First-principles data

Crystal, Space group, System, Method, Remark, Result
hexagonal Mo2SSe3, P-6m2, -1% biaxial strain in the (0001) plane, PBE+D3(BJ), -, lattice strain perpendicular to the (0001) planes 0.396 %
trigonal Cu2InScO4, P-3m1, -, GGA-PBE, doubtful, hole conductivity effective mass (directional harmonic mean) 2.898 m₀; single-crystal elastic constant C12 66.82 GPa; single-crystal elastic constant C33 330.7 GPa